Calculated properties

dried amorphous SiO$_{2}$ surface with strained, exposed Si and a free OH density of 1.4 nm⁻², C atom (bonded to 3 H and C; 2.8 Å above the adsorbate-free surface's top heavy atom) of intact adsorbed SiMe3(NEt2), coverage 0.69 × 10¹⁴ cm⁻²
functional: PBEsol ΔSCF on r2SCAN+rVV10 geometries
remark: its lab check passed, but had no case like this; one small patch, and a learned potential made the glass; the surface is metastable, as it has a lower form
C 1s binding energy (referenced to the vacuum level of the adsorbate-free surface, calibrated to one measured line): 291.37 eV

a-HfO$_{2}$ with OH coverage of 6.7 nm⁻², C atom (bonded to 3 H and N; one of 6 alike) of intact adsorbed ZrCp(NMe2)3, coverage 0.84 × 10¹⁴ cm⁻²
functional: PBEsol ΔSCF on r2SCAN+rVV10 geometries
remark: its lab check passed, but had no case like this; one small patch, and a learned potential made the glass; a bond of the surface opens
C 1s binding energy (referenced to the vacuum level of the adsorbate-free surface, calibrated to one measured line): 290.00 eV

hydroxylated α-Al2O3(0001), with 15.3 bridging OH per nm², C atom (in C2H6Al; bonded to 3 H and Al; one of 2 alike) of the adsorbed product of the step O-SiMe3* + AlMe3 → O-AlMe2* + SiMe4 (earlier: SiMe3(NMe2) binds at O-H and loses NMe2 as HNMe2), coverage 0.73 per nm²
functional: HSE06 ΔSCF on r2SCAN+rVV10 geometries
remark: its lab check passed, but had no case like this; the product may have lower forms
C 1s binding energy (referenced to the vacuum level of the adsorbate-free surface, calibrated to one measured line): 287.63 eV

Ru(0001), with a quarter layer of O in hcp hollows (2×2), C atom (bonded to H and 2 C, and to Ru of the surface) of intact adsorbed MgCp2, coverage 0.99 per nm²
functional: PBEsol ΔSCF on r2SCAN+rVV10 geometries
remark: its lab check passed, but had no case like this; partly dissociated, with a bond stretched by over 18%
Fermi-referenced C 1s XPS binding energy calibrated to a single measured peak: 283.60 eV